Q: What does PBEsol on rescaled r²SCAN geometries give for the substitutional-interstitial Mn-N pair (Mn on the Cu site) in Cu [Fm-3m, no. 225] (108-site supercell, 3.09 Å apart, sharing 3 host neighbours, N beside 6 Cu) (remark: not checked against measurements)?
A: The binding energy E_b (positive values indicate an attractive interaction) is -0.012 eV.

Q: What does RPBE on r²SCAN+rVV10 geometries give for one Zr atom on free-standing graphene with a trivacancy (remark: the same calculation in r2SCAN+rVV10 missed its lab check)?
A: The binding strength at the deepest site, measured from the isolated atom (positive if bound) is 7.90 eV, the penetration transition-state energy vs. free atom is -7.80 eV, the most favourable site energy, adatom on the perfect sheet taken as zero is -6.51 eV and the energy difference between the penetration transition state and an adatom on the pristine sheet, positive if the transition state is higher is -6.41 eV.

Task: estimate the RPBE on r²SCAN+rVV10 geometries result for Y on free-standing 1L h-BN with a V_B whose 3 under-coordinated rim atoms are replaced by O (remark: the same calculation in r2SCAN+rVV10 missed its lab check).
Answer: binding strength at the deepest site, measured from the isolated atom (positive if bound) 0.46 eV, penetration transition-state energy vs. free atom 1.35 eV, most favourable site energy, adatom on the perfect sheet taken as zero -0.52 eV and energy difference between the penetration transition state and an adatom on the pristine sheet, positive if the transition state is higher 1.29 eV

Q: What does rev-vdW-DF2 on r²SCAN+rVV10 geometries give for one Ni atom on free-standing monolayer 1H-MoS2 with Re in place of one Mo (remark: the same calculation in r2SCAN+rVV10 missed its lab check)?
A: The binding strength at the deepest site, measured from the isolated atom (positive if bound) is 3.43 eV, the penetration transition-state energy vs. free atom is -0.45 eV, the most favourable site energy, adatom on the perfect sheet taken as zero is 0.00 eV and the energy difference between the penetration transition state and an adatom on the pristine sheet, positive if the transition state is higher is 2.97 eV.

Task: estimate the RPBE on r²SCAN+rVV10 geometries result for 1T-PtSe2 monolayer, free-standing, with one top-side Se point vacancy and one Hf atom (remark: the same calculation in r2SCAN+rVV10 missed its lab check; a lower state that displaces an atom of the sheet isn't counted).
Answer: binding strength at the deepest site, measured from the isolated atom (positive if bound) 6.44 eV

Task: estimate the RPBE on r²SCAN+rVV10 geometries result for isolated Bi atom on a suspended pristine 1T-PtS2 monolayer (remark: the same calculation in r2SCAN+rVV10 missed its lab check; may not be converged).
Answer: binding strength at the deepest site, measured from the isolated atom (positive if bound) 0.08 eV and penetration transition-state energy vs. free atom 2.32 eV

Task: estimate the RPBE on r²SCAN+rVV10 geometries result for one Co atom on an ideal, vacancy-free GaSe ML membrane (freestanding) (remark: the same calculation in r2SCAN+rVV10 missed its lab check).
Answer: binding strength at the deepest site, measured from the isolated atom (positive if bound) 3.03 eV and penetration transition-state energy vs. free atom -1.61 eV

Task: estimate the rev-vdW-DF2 on r²SCAN+rVV10 geometries result for one Cs atom on suspended single-layer 1H-MoS2 with two vertically aligned S vacancies, one per face (remark: the same calculation in r2SCAN+rVV10 missed its lab check).
Answer: binding strength at the deepest site, measured from the isolated atom (positive if bound) 2.87 eV, penetration transition-state energy vs. free atom 5.91 eV, most favourable site energy, adatom on the perfect sheet taken as zero -1.03 eV and energy difference between the penetration transition state and an adatom on the pristine sheet, positive if the transition state is higher 7.75 eV

Task: estimate the rev-vdW-DF2 on r²SCAN+rVV10 geometries result for one Mg atom on free-standing monolayer 1T-ZrS2 with two S vacancies, one in each face and as close as they can be (remark: the same calculation in r2SCAN+rVV10 missed its lab check; the empty opening is metastable).
Answer: binding strength at the deepest site, measured from the isolated atom (positive if bound) 1.51 eV, penetration transition-state energy vs. free atom -0.12 eV, most favourable site energy, adatom on the perfect sheet taken as zero 0.20 eV and energy difference between the penetration transition state and an adatom on the pristine sheet, positive if the transition state is higher 1.60 eV

Task: estimate the r²SCAN+rVV10 on rev-vdW-DF2 geometries result for one aluminum atom on an unsupported, defect-free monolayer of 1H-NbS2 (remark: this method missed its lab check; noisy, as this method makes the sheet falsely magnetic).
Answer: binding strength at the deepest site, measured from the isolated atom (positive if bound) 3.76 eV and penetration transition-state energy vs. free atom -0.60 eV

Q: What does rev-vdW-DF2 on r²SCAN+rVV10 geometries give for one Fe atom on suspended single-layer h-BN with a double vacancy (remark: the same calculation in r2SCAN+rVV10 missed its lab check)?
A: The binding strength at the deepest site, measured from the isolated atom (positive if bound) is 7.42 eV, the penetration transition-state energy vs. free atom is -7.20 eV, the most favourable site energy, adatom on the perfect sheet taken as zero is -7.13 eV and the energy difference between the penetration transition state and an adatom on the pristine sheet, positive if the transition state is higher is -6.91 eV.

Task: estimate the r²SCAN+rVV10 result for 1T-ZrS2 monolayer, free-standing, with one top-side S point vacancy and one Au atom (remark: this method missed its lab check).
Answer: binding strength at the deepest site, measured from the isolated atom (positive if bound) 4.35 eV, penetration transition-state energy vs. free atom -1.57 eV, ΔE at the most stable site vs. bulk Au -0.54 eV, relative energy of the pass-through transition state (zero: Au atom in its bulk) 2.24 eV, most favourable site energy, adatom on the perfect sheet taken as zero -2.72 eV and energy difference between the penetration transition state and an adatom on the pristine sheet, positive if the transition state is higher 0.06 eV

Task: estimate the r2SCAN result for the H-N interstitial pair in Mo [Im-3m, no. 229] (108-site supercell, 3.22 Å apart, sharing 1 host neighbour, H beside 4 Mo, N beside 6 Mo) (remark: not checked against measurements; the interaction reaches far, so further shells and periodic images may matter).
Answer: binding energy E_b (positive values indicate an attractive interaction) 0.037 eV

Task: estimate the RPBE on r²SCAN+rVV10 geometries result for one Ag atom on free-standing pristine monolayer GaS (remark: the same calculation in r2SCAN+rVV10 missed its lab check).
Answer: binding strength at the deepest site, measured from the isolated atom (positive if bound) -0.07 eV and penetration transition-state energy vs. free atom 1.72 eV

Task: estimate the r²SCAN+rVV10 result for single Mn atom on freestanding 1H-WSe2 monolayer with two adjacent Se column vacancies (four Se atoms missing) (remark: this method missed its lab check).
Answer: binding strength at the deepest site, measured from the isolated atom (positive if bound) 3.24 eV, penetration transition-state energy vs. free atom -1.87 eV, ΔE at the most stable site vs. bulk Mn 0.21 eV, relative energy of the pass-through transition state (zero: Mn atom in its bulk) 1.59 eV, most favourable site energy, adatom on the perfect sheet taken as zero -2.73 eV and energy difference between the penetration transition state and an adatom on the pristine sheet, positive if the transition state is higher -1.36 eV

Task: estimate the r2SCAN result for the substitutional-interstitial Mn-N pair (Mn on the Al site) in Al [Fm-3m, no. 225] (108-site supercell, 1.93 Å apart, sharing no host neighbours, N beside 3 Al) (remark: not checked against measurements).
Answer: binding energy E_b (positive values indicate an attractive interaction) -0.398 eV

Task: estimate the rev-vdW-DF2 on r²SCAN+rVV10 geometries result for single Au atom on freestanding 1H-WSe2 monolayer with one Se vacancy in the top Se layer (remark: the same calculation in r2SCAN+rVV10 missed its lab check).
Answer: binding strength at the deepest site, measured from the isolated atom (positive if bound) 2.82 eV, penetration transition-state energy vs. free atom 2.62 eV, most favourable site energy, adatom on the perfect sheet taken as zero -1.96 eV and energy difference between the penetration transition state and an adatom on the pristine sheet, positive if the transition state is higher 3.48 eV

Task: estimate the r²SCAN+rVV10 result for one Cl atom on unsupported pristine monolayer WS2 in the 1H phase (remark: barely checked against measurements).
Answer: E_bind at the global-minimum site (free-atom reference, bound states positive) 0.80 eV and energy relative to ½ Cl2 (at its deepest site) 0.49 eV

Task: estimate the r²SCAN+rVV10 result for one Co atom on substrate-free monolayer 1H-MoTe2 with one vacant Mo site (remark: this method missed its lab check).
Answer: binding strength at the deepest site, measured from the isolated atom (positive if bound) 6.68 eV, ΔE at the most stable site vs. bulk Co -1.79 eV and most favourable site energy, adatom on the perfect sheet taken as zero -4.66 eV

Q: What does RPBE on rescaled r²SCAN geometries give for the Ti-N pair (Ti on Ir's site and interstitial N) in Ir [Fm-3m] (108-site supercell, 1.87 Å apart, sharing no host neighbours, N beside 3 Ir) (remark: not checked against measurements)?
A: The binding energy E_b (positive values indicate an attractive interaction) is 0.317 eV.

Q: What does r²SCAN+rVV10 give for single Cu atom on freestanding 1H-WS2 monolayer with one S vacancy in the top S layer (remark: this method missed its lab check)?
A: The binding strength at the deepest site, measured from the isolated atom (positive if bound) is 3.11 eV, the penetration transition-state energy vs. free atom is 2.46 eV, the ΔE at the most stable site vs. bulk Cu is 1.03 eV, the relative energy of the pass-through transition state (zero: Cu atom in its bulk) is 6.60 eV, the most favourable site energy, adatom on the perfect sheet taken as zero is -1.66 eV and the energy difference between the penetration transition state and an adatom on the pristine sheet, positive if the transition state is higher is 3.91 eV.

Q: What does RPBE on rescaled r²SCAN geometries give for the O–O interstitial–interstitial complex in RuAl [Pm-3m, no. 221] (CsCl type structure, 108-site supercell, 3.73 Å apart, sharing no host neighbours, each O beside 2 Al and 3 Ru) (remark: not checked against measurements; the interaction reaches far, so further shells and periodic images may matter)?
A: The binding energy E_b (positive values indicate an attractive interaction) is -0.213 eV.

Task: estimate the r²SCAN+rVV10 result for Cr adatom on free-standing single-layer 1T-PtSe2 with a V_Pt monovacancy (remark: this method missed its lab check; may not be converged; the atom pulls one of the sheet's from its place; a much deeper state that heals the lattice may be missing).
Answer: binding strength at the deepest site, measured from the isolated atom (positive if bound) 7.40 eV, ΔE at the most stable site vs. bulk Cr -3.65 eV and most favourable site energy, adatom on the perfect sheet taken as zero -5.72 eV

Task: estimate the rev-vdW-DF2 on r²SCAN+rVV10 geometries result for one Li atom on suspended single-layer 1H-WS2 with two vertically aligned S vacancies, one per face (remark: the same calculation in r2SCAN+rVV10 missed its lab check).
Answer: binding strength at the deepest site, measured from the isolated atom (positive if bound) 2.21 eV and most favourable site energy, adatom on the perfect sheet taken as zero -0.92 eV

Q: What does HSE06+rVV10 on r²SCAN+rVV10 geometries give for an isolated Au atom on suspended single-layer h-BN containing a V_B, strained 6% biaxially in tension (remark: the same calculation in r2SCAN+rVV10 missed its lab check)?
A: The binding strength at the deepest site, measured from the isolated atom (positive if bound) is 4.42 eV, the penetration transition-state energy vs. free atom is -4.02 eV, the most favourable site energy, adatom on the perfect sheet taken as zero is -4.00 eV and the energy difference between the penetration transition state and an adatom on the pristine sheet, positive if the transition state is higher is -3.59 eV.

Q: What does r²SCAN+rVV10 give for Sb adatom on a free-standing GaSe monolayer containing a single top-layer Se vacancy (remark: this method missed its lab check; may not be converged)?
A: The binding strength at the deepest site, measured from the isolated atom (positive if bound) is 3.44 eV, the penetration transition-state energy vs. free atom is 0.52 eV, the ΔE at the most stable site vs. bulk Sb is -0.65 eV, the relative energy of the pass-through transition state (zero: Sb atom in its bulk) is 3.31 eV, the most favourable site energy, adatom on the perfect sheet taken as zero is -3.24 eV and the energy difference between the penetration transition state and an adatom on the pristine sheet, positive if the transition state is higher is 0.72 eV.

Task: estimate the RPBE on r²SCAN+rVV10 geometries result for single Ni atom on suspended pristine graphene, 2% biaxial tension applied (remark: the same calculation in r2SCAN+rVV10 missed its lab check).
Answer: binding strength at the deepest site, measured from the isolated atom (positive if bound) 0.98 eV and penetration transition-state energy vs. free atom 6.33 eV

Q: What does RPBE on r²SCAN+rVV10 geometries give for one Pt atom on free-standing pristine monolayer 1T-HfS2 (remark: the same calculation in r2SCAN+rVV10 missed its lab check)?
A: The binding strength at the deepest site, measured from the isolated atom (positive if bound) is 3.59 eV.

Task: estimate the RPBE on r²SCAN+rVV10 geometries result for single Sb atom on suspended graphene with a one-ring pore (six C atoms removed) and N substituted at its 6 rim sites (remark: the same calculation in r2SCAN+rVV10 missed its lab check).
Answer: binding strength at the deepest site, measured from the isolated atom (positive if bound) 3.14 eV and most favourable site energy, adatom on the perfect sheet taken as zero -3.22 eV

Q: What does rev-vdW-DF2 on r²SCAN+rVV10 geometries give for one Li atom on free-standing pristine monolayer h-BN, at 6% biaxial tension (remark: the same calculation in r2SCAN+rVV10 missed its lab check)?
A: The binding strength at the deepest site, measured from the isolated atom (positive if bound) is 0.20 eV and the penetration transition-state energy vs. free atom is 3.99 eV.

Q: What does r²SCAN+rVV10 give for single Bi atom on suspended graphene with a one-ring pore (six C atoms removed) and N substituted at its 6 rim sites (remark: this method missed its lab check)?
A: The binding strength at the deepest site, measured from the isolated atom (positive if bound) is 3.98 eV, the ΔE at the most stable site vs. bulk Bi is -1.43 eV and the most favourable site energy, adatom on the perfect sheet taken as zero is -3.80 eV.

Task: estimate the HSE06+rVV10 on r²SCAN+rVV10 geometries result for one lithium atom on an unsupported, defect-free monolayer of 1H-MoS2 (remark: the same calculation in r2SCAN+rVV10 missed its lab check).
Answer: binding strength at the deepest site, measured from the isolated atom (positive if bound) 1.93 eV and penetration transition-state energy vs. free atom 2.01 eV